DFT results

## Pu3Na5O12 (P-62m)
DFT (r2SCAN) results
nearest-neighbour bond length d(Pu–O): 1.86 Å
nearest-neighbour bond length d(Na–O): 2.32 Å

## VK2Br4Cl2 (C2/m)
r2SCAN+U+rVV10 results
nearest-neighbour bond length d(V–Cl): 2.25 Å
nearest-neighbour bond length d(V–Br): 2.52 Å
nearest-neighbour bond length d(K–Cl): 3.28 Å

## CrCuBaTe3 (P21/m)
r2SCAN+rVV10 results
nearest-neighbour bond length d(Cu–Te): 2.62 Å
nearest-neighbour bond length d(Cr–Te): 2.74 Å
nearest-neighbour bond length d(Ba–Te): 3.44 Å

## Pd2HfLa (R-3m)
DFT (r2SCAN) results
nearest-neighbour bond length d(Hf–Pd): 2.73 Å
nearest-neighbour bond length d(La–Pd): 3.18 Å

## Au2UKSb2 (P-3m1)
r2SCAN+rVV10 results
nearest-neighbour bond length d(Au–Sb): 2.72 Å
nearest-neighbour bond length d(U–Au): 3.14 Å
nearest-neighbour bond length d(K–Sb): 3.60 Å

## W2NpNaO8 (I-4)
r2SCAN+U results
nearest-neighbour bond length d(W–O): 1.79 Å
nearest-neighbour bond length d(Np–O): 2.46 Å
nearest-neighbour bond length d(Na–O): 2.50 Å

## CeSc3Ru3 (R3m)
DFT (r2SCAN) results
nearest-neighbour bond length d(Ce–Ru): 2.52 Å
nearest-neighbour bond length d(Sc–Ru): 2.69 Å

## AlCu2TlTe4 (I-42m)
r2SCAN+rVV10 results
nearest-neighbour bond length d(Cu–Te): 2.57 Å
nearest-neighbour bond length d(Al–Te): 2.63 Å
nearest-neighbour bond length d(Tl–Te): 2.88 Å